B2GP-PLYP-D3(BJ)//ωB97X-D3(BJ) run on dissociative ionization of gas-phase WH2Cl2 by electron impact to give WH2Cl⁺ + Cl + 2e⁻ (remark: not checked against measurements) finished: thermochemical threshold energy at 0 K = 12.89 eV
r²SCAN-D4//ωB97X-D3(BJ) run on gas-phase dissociative electron attachment e⁻ + GaCl2(dmp) → GaCl(dmp)⁻ + Cl, dmp: 3-dimethylaminopropyl (remark: not checked against measurements) finished: thermochemical threshold energy at 0 K = 3.43 eV
PBE0-D3(BJ)//ωB97X-D3(BJ) run on gas-phase dissociative ionization e⁻ + AlCl(SMe) → AlCl⁺ + SMe + 2 e⁻ (remark: not checked against measurements) finished: thermochemical threshold energy at 0 K = 11.02 eV
r²SCAN-D4//ωB97X-D3(BJ) run on gas-phase dissociative electron attachment e⁻ + SiH3(SMe) → SiH2(SMe) + H⁻ (remark: not checked against measurements) finished: thermochemical threshold energy at 0 K = 2.91 eV
r²SCAN-D4//ωB97X-D3(BJ) run on dissociative ionization of gas-phase SbF4 by electron impact to give SbF3⁺ + F + 2e⁻ (remark: not checked against measurements) finished: thermochemical threshold energy at 0 K = 13.69 eV
B2GP-PLYP-D3(BJ)//ωB97X-D3(BJ) run on gas-phase dissociative ionization e⁻ + GeH3(NHtBu) → GeH3⁺ + NHtBu + 2 e⁻ (remark: not checked against measurements) finished: thermochemical threshold energy at 0 K = 11.25 eV
ωB97M-V//ωB97X-D3(BJ) run on gas-phase electron-impact dissociative ionization SiHFBrI + e⁻ → F⁺ + SiHBrI + 2e⁻ (remark: not checked against measurements) finished: thermochemical threshold energy at 0 K = 23.86 eV
B2GP-PLYP-D3(BJ)//ωB97X-D3(BJ) run on the gas-phase dissociative ionization e⁻ + n-C6H14 → nBu⁺ (rearranged) + C2H5 + 2 e⁻, parent molecule: hexane (remark: this method's mean absolute error is over its lab check's limit) finished: thermochemical threshold energy at 0 K = 10.66 eV
B2GP-PLYP-D3(BJ)//ωB97X-D3(BJ) run on fragmentation of an isolated C2H3 molecule into CH2⁻ and CH upon electron attachment, parent molecule: vinyl radical (remark: not checked against measurements) finished: thermochemical threshold energy at 0 K = 6.45 eV
r²SCAN-D4//ωB97X-D3(BJ) run on fragmentation of a free LuO molecule into atomic lutetium and the O⁻ anion upon electron capture (remark: not checked against measurements; includes a large, rough spin-orbit shift; an atom's spin-orbit lowering may be too small) finished: thermochemical threshold energy at 0 K = 5.62 eV
CCSD(T)//ωB97X-D3(BJ) run on gas-phase electron-impact dissociative ionization TaCl(OH) + e⁻ → Cl⁺ + Ta(OH) + 2e⁻ (remark: not checked against measurements; a ground state's spin is unsure; spin-contaminated) finished: thermochemical threshold energy at 0 K = 17.95 eV
r²SCAN-D4//ωB97X-D3(BJ) run on gas-phase dissociative ionization e⁻ + AsH(tBu) → As(tBu) + H⁺ + 2 e⁻ (remark: not checked against measurements) finished: thermochemical threshold energy at 0 K = 16.51 eV
ωB97M-V//ωB97X-D3(BJ) run on gas-phase ion-pair formation e⁻ + 1-C4H8 → CH3CH2CHCH⁺ (rearranged) + H⁻ + e⁻, parent molecule: 1-butene (remark: not checked against measurements) finished: thermochemical threshold energy at 0 K = 11.00 eV
CCSD(T)//ωB97X-D3(BJ) run on the gas-phase dissociative electron attachment e⁻ + WO(OH)2 → WO(OH) + OH⁻ (remark: not checked against measurements) finished: thermochemical threshold energy at 0 K = 3.53 eV
B2GP-PLYP-D3(BJ)//ωB97X-D3(BJ) run on gas-phase dissociative ionization e⁻ + GaH(NMe3) → GaH + NMe3⁺ + 2 e⁻ (remark: not checked against measurements) finished: thermochemical threshold energy at 0 K = 8.36 eV
PBE0-D3(BJ)//ωB97X-D3(BJ) run on the gas-phase dissociative ionization e⁻ + RuH3 → RuH2 + H⁺ + 2 e⁻ (remark: not checked against measurements) finished: thermochemical threshold energy at 0 K = 16.06 eV
r²SCAN-D4//ωB97X-D3(BJ) run on H-loss channel forming GaCl2⁻ in DEA to gaseous GaHCl2 (remark: not checked against measurements) finished: thermochemical threshold energy at 0 K = 0.23 eV
CCSD(T)//ωB97X-D3(BJ) run on fragmentation of an isolated TiCl(NH2)3 molecule into TiCl(NH2)2⁻ and NH2 upon electron attachment (remark: not checked against measurements; a large triples correction; a ground state's spin is unsure) finished: thermochemical threshold energy at 0 K = 3.25 eV
B2GP-PLYP-D3(BJ)//ωB97X-D3(BJ) run on gas-phase dipolar dissociation e⁻ + CuCl(CO) → CuCl⁻ + CO⁺ + e⁻ (remark: not checked against measurements) finished: thermochemical threshold energy at 0 K = 14.62 eV
PBE0-D3(BJ)//ωB97X-D3(BJ) run on gas-phase dissociative ionization e⁻ + SiCl2(PMe3) → SiCl2 + PMe3⁺ + 2 e⁻ (remark: not checked against measurements) finished: thermochemical threshold energy at 0 K = 8.87 eV
PBE0-D3(BJ)//ωB97X-D3(BJ) run on gas-phase ion-pair formation e⁻ + Sn(iPr)(NMe2) → Sn(NMe2)⁺ + iPr⁻ + e⁻ (remark: not checked against measurements) finished: thermochemical threshold energy at 0 K = 8.71 eV
CCSD(T)//ωB97X-D3(BJ) run on dissociative ionization of gas-phase C3H6 by electron impact to give CH3CCH2⁺ + H + 2e⁻, parent molecule: propene finished: thermochemical threshold energy at 0 K = 12.13 eV
r²SCAN-D4//ωB97X-D3(BJ) run on Br⁻ + CClBr⁺ ion-pair channel of gas-phase CClBr2 under electron impact (remark: not checked against measurements) finished: thermochemical threshold energy at 0 K = 7.86 eV
r²SCAN-D4//ωB97X-D3(BJ) run on gas-phase dissociative electron attachment e⁻ + GeMeCl3 → GeMeCl2 + Cl⁻ (remark: not checked against measurements) finished: thermochemical threshold energy at 0 K = 0.37 eV
PBE0-D3(BJ)//ωB97X-D3(BJ) run on gas-phase dissociative ionization e⁻ + InMe2(dmae) → InMe(dmae)⁺ + CH3 + 2 e⁻, dmae: 2-dimethylaminoethoxo (remark: not checked against measurements) finished: thermochemical threshold energy at 0 K = 8.11 eV
ωB97M-V//ωB97X-D3(BJ) run on Br-loss channel forming AsHBr⁻ in DEA to gaseous AsHBr2 (remark: not checked against measurements) finished: thermochemical threshold energy at 0 K = 0.89 eV
PBE0-D3(BJ)//ωB97X-D3(BJ) run on gas-phase dissociative ionization e⁻ + ZnEt(NEt2) → ZnEt⁺ + NEt2 + 2 e⁻ (remark: not checked against measurements) finished: thermochemical threshold energy at 0 K = 9.84 eV
CCSD(T)//ωB97X-D3(BJ) run on gas-phase dissociative electron attachment e⁻ + SiH3(dmp) → SiH2(dmp)⁻ + H, dmp: 3-dimethylaminopropyl (remark: not checked against measurements) finished: thermochemical threshold energy at 0 K = 2.66 eV
ωB97M-V//ωB97X-D3(BJ) run on gas-phase dissociative ionization e⁻ + TiCl2(OtBu) → TiCl(OtBu) + Cl⁺ + 2 e⁻ (remark: not checked against measurements) finished: thermochemical threshold energy at 0 K = 17.70 eV
PBE0-D3(BJ)//ωB97X-D3(BJ) run on the gas-phase dissociative electron attachment e⁻ + SiCl4(NHMe2) → SiCl3(NHMe2) + Cl⁻ (remark: not checked against measurements) finished: thermochemical threshold energy at 0 K = 0.57 eV
PBE0-D3(BJ)//ωB97X-D3(BJ) run on gas-phase ion-pair formation e⁻ + AlBr3(NHMe2) → AlBr3⁻ + HNMe2⁺ + e⁻ (remark: not checked against measurements) finished: thermochemical threshold energy at 0 K = 8.24 eV
PBE0-D3(BJ)//ωB97X-D3(BJ) run on the gas-phase dissociative ionization e⁻ + GaCl2(NEtMe) → GaCl2 + NEtMe⁺ (rearranged) + 2 e⁻ (remark: not checked against measurements) finished: thermochemical threshold energy at 0 K = 8.26 eV